When a near-interface O vacancy with added NH, for a-Al2O3 on a-InGaZnO4 (at a depth of 1.5 Å in amorphous InGaZnO4 from interface 1) is calculated with DFT-r2SCAN (remark: one site in one model; shallow levels aren't counted; the passivant doesn't stay bonded at the defect; includes a wider rearrangement of the stack; a more oxidized form may be more stable), the stable charge with the Fermi level at the VBM of amorphous InGaZnO4 is 6 e.

We ran DFT-r2SCAN on interstitial O atom in the vicinity of the a-HfO2/a-InGaZnO4 interface (located 6.9 Å from interface 2 within a-InGaZnO4, at q = 0 bonded to 1 In + 1 O + 1 Zn, at q = -2 bonded to 1 Ga + 3 Zn) (remark: one site in one model; shallow levels aren't counted; includes a wider rearrangement of the stack; the defect moves or rebonds away from this site; its depth differs with its charge) and found that its stable charge with the Fermi level at the VBM of amorphous InGaZnO4 is 0.00 e and its stable charge with the Fermi level at the CBM of amorphous InGaZnO4 is -2 e.

When missing O atom with S added, near the boundary of amorphous SiO2 on amorphous InGaZnO4 (at a depth of 1.3 Å in amorphous InGaZnO4 from interface 1) is calculated with TASK (remark: one site in one model; shallow levels aren't counted; the passivant doesn't stay bonded at the defect; includes a wider rearrangement of the stack; a more oxidized form may be more stable; its depth differs with its charge), the stable charge with the Fermi level at the VBM of amorphous InGaZnO4 is 6 e.